Simulation summary

Formula  Space group  System  Method  Remark  Work function [eV]
VP<sub>4</sub>  C2/c  (001) face, film 10.8 angstroms in thickness  DFT (PBEsol)  -  5.0
Mg<sub>3</sub>Ge<sub>2</sub>  P4<sub>3</sub>2<sub>1</sub>2  (100) face, film 5.3 angstroms in thickness  DFT-LDA  doubtful  4.0